Calculated properties

Formula; Space group; Case; Functional; Remark; Result
Ta4AuC3; #194; -; r2SCAN+SOC; -; density of states within about 0.4 eV of the Fermi energy 0.377 states/eV per atom
SrNi2Si2N; I4/mmm; La substituting for Sr, 1 in 5; PBEsol; -; density of states within about 0.4 eV of the Fermi energy 0.365 states/eV per atom
Rh3Zn2Sb; #164; -; r2SCAN; -; computed bandgap 0.0 eV
TaRu2Ge (1 0 0); #139; 4.1 Å thick; PBEsol; -; E_vac − E_F 4.4 eV
ScAu (1 1 0); #221; 19.0 Å thick; LDA; doubtful: it includes the strain energy of another functional's geometry; surface formation energy 1.4 J/m²
Pd2Ni2Zn3 (10-11); #166; 3.5 Å thick; HSE06; -; density of states within about 0.2 eV of the Fermi energy 0.234 states/eV per atom
Sc4Ge2O; #139; -; PBEsol; -; "density of states within about 0.2 eV of the Fermi energy 1.048 states/eV per atom; modulus of rigidity (Hill average) 53.22 GPa; polycrystalline Young's modulus (Hill) 136.4 GPa; single-crystal elastic constant C11 205.8 GPa; single-crystal elastic constant C12 56.34 GPa; single-crystal elastic constant C13 66.43 GPa"
CaMg2Au2; #139; Li_Mg, 1 out of 10; r2SCAN; -; energy of substitution 0.0 eV
Sc3Ag4Ge2; P31m; neutral Ag vacancy (12-fold site), 27-atom cell, from the pure elements; PBEsol; -; energy of formation 0.3 eV
Zn2HfSiO6; #146; -; AK13; -; electron effective mass 0.44 m_e
Mg2Eu; -; thin film exposing the (10-10) face, thickness ~11 Å, Y replacing the outermost Eu atoms; HSE06; -; net magnetization 1.2 μ_B/atom
BaBiS2F (1 0 0); #129; 10.5 Å thick; PBEsol; -; conduction band minimum below the vacuum level 4.4 eV
HfZrTi2N4 (11-20); #166; 7.8 Å thick; r2SCAN; -; "average nearest-neighbor distance 2.058 Å; distance between the top and bottom atomic planes of the slab 6.336 Å; shortest nearest-neighbor distance 1.966 Å"
CdSnGePAs; #1; S_As, 1 out of 7; PET-OMat-S (machine-learned potential); -; energy of substitution -0.4 eV
Cu4ZnHgSn2Se4Te4; Amm2; -; r2SCAN; -; E_form -0.3 eV per atom
PbTe3; #129; -; LDA; -; density of states within about 0.4 eV of the Fermi energy 0.515 states/eV per atom